Simulation summary

single adatom of Au at a step of type A (square microfacet) on Zr(0001) | transition-state theory on PBEsol (remark: the same calculation in r2SCAN+rVV10 missed its lab check on barriers) | single-path rate of adatom descent at the step via the hopping mechanism at 25 °C 790 s⁻¹ | single-path rate of adatom descent at the step via the hopping mechanism at 100 °C 58000 s⁻¹ | single-path rate of adatom descent at the step via the hopping mechanism at 250 °C 7.7e+06 s⁻¹ | single-path rate of adatom descent at the step via the hopping mechanism at 400 °C 1.2e+08 s⁻¹
reaction SiH3CH3* → SiH2CH3* + H* on Si-terminated PtSi(011) (axes b < a < c) precovered with 4.4 PF3 per nm², surface cell area 1.58 nm² | rev-vdW-DF2 (remark: this method missed its lab check on clean surfaces' barriers; the layer has a lower arrangement that the search missed; counts from the reactant's rearranged layer; the search may have missed a lower arrangement of the layer) | transition-state destabilisation relative to the clean surface, both energies referenced to the gas (positive = less stable) 0.23 eV
the reactant complex of the gas-phase ligand exchange AlHCl2 + BH3 → AlH2Cl + BH2Cl, singlet | PW6B95-D3(BJ)//ωB97X-D3(BJ) (remark: not checked against measurements) | H_rel (298 K, separated reactants as zero) -157.8 kJ mol⁻¹
cubic Co (space group Fm-3m), P_i, FM, p_PH3 = p_H2 = 1 bar, compound phases excluded | PBEsol on rescaled RPBE geometries (remark: not checked against measurements) | log10 of the phosphorus solubility (atoms per host atom) at 100 °C -14.0 | log10 of the phosphorus solubility (atoms per host atom) at 400 °C -7.1 | log10 of the phosphorus solubility (atoms per host atom) at 800 °C -3.8
monoclinic HfO2 (space group P21/c), Ca_Hf–Sn_Hf complex, defect charge of -2 | r²SCAN (remark: such values missed their lab check) | O 1s binding energy shift from the defect-free crystal in the initial-state approximation, for one atom 3.1 Å from the defect centre (highest value of 3 site types at this distance) -0.66 eV | oxygen 1s initial-state core-level shift (CLS) in binding energy with respect to the pristine crystal, for the one atom with the lower value among 2 inequivalent types 3.2 Å from the center of the defect -0.99 eV | O 1s BE(defective) − BE(pristine), initial state only, single atom, higher-valued of 2 kinds of site at 3.2 Å from the defect centre -0.24 eV | defect-induced change in the 1s binding energy of one oxygen atom 3.6 Å from the center of the defect (initial-state model, relative to the perfect crystal) -0.06 eV | defect-induced change in the 1s binding energy of one oxygen atom 3.9 Å from the center of the defect (initial-state model, relative to the perfect crystal) -0.78 eV | defect-induced change in the 1s binding energy of one oxygen atom 4.0 Å from the center of the defect (initial-state model, relative to the perfect crystal) -0.05 eV
N2H4 adsorbed on Ir(111) precovered with 1.9 acac per nm², 1.61 nm² cell, acac: acetylacetonate | r²SCAN+rVV10//rev-vdW-DF2 (remark: the same calculation in rev-vdW-DF2 missed its lab check on clean surfaces; the clean surface's cell may differ in width) | change in adsorption energy relative to the clean surface (positive = weaker binding) 0.18 eV
gas-phase W(CH3)6 + CH3 → W(CH2)(CH3)5 + CH4 abstraction transition state, reaction path with spin multiplicity 2 | ωB97X-D3(BJ) | d(C–H) of the breaking bond 1.28 Å | Mayer bond index of the breaking C···H bond 0.56 | distance between the C and H atoms of the bond being made 1.43 Å | C–H Mayer bond order (forming bond) 0.47
β-Si3N4 (space group P63/m), C_Si–Ti_Si complex, overall spin moment 1 μB when the defect charge is +1, 0 μB when it is 0, metastable arrangement when it is 0 | HSE | (0/1+) level relative to the valence band maximum 1.13 eV | (0/1+) level's depth below the conduction band minimum 4.64 eV
cubic ZrC (space group Fm-3m), neutral Vac_Zr | r²SCAN (remark: not checked against measurements; a lower resting form isn't counted; the vacancy reconstructs) | defect formation energy with the Zr chemical potential set to bulk Zr 8.25 eV
clean Mo(110) surface, band of the bend of SiH bonded to three Mo (the lower in wavenumber of 2 such; one mode per cell) at the reacting site before the step SiH3* → SiH2* + H* (earlier: SiH4 dissociates at its bond to H), cell area 1.1 nm² | r²SCAN+rVV10 (remark: such values missed their lab check in r2SCAN+rVV10) | band position (harmonic approximation) 505 cm^-1 | harmonic frequency with H replaced by D 380 cm^-1
Ce_Zn-doped Zn2SnO4 (P4122) at 6.25% site fraction, 1.5×10²¹ Ce/cm³, r2SCAN cell dimensions of the dopant-free crystal, periodic neutral dopants on 4-coordinate sites with O ligands, local point group 2, spin-orbit effects excluded | LAK on r²SCAN geometries (remark: not checked against measurements; one dopant per cell can't show mixed charge states) | number of delocalised electrons contributed per dopant 1
NiSi(010) surface step SiH3I(ad) → SiH2I(ad) + H(ad) (Ni/Si-terminated, cell edges b < a < c) | rev-vdW-DF2 (remark: it probably has a faster way to split) | length of the breaking Si-H bond in the transition state 2.15 Å | absolute value of the transition-state imaginary frequency, frozen slab 431 cm^-1 | total net Bader charge of the adsorbed species in the TS geometry -0.05 e | ΔZPE‡ (forward) -0.05 eV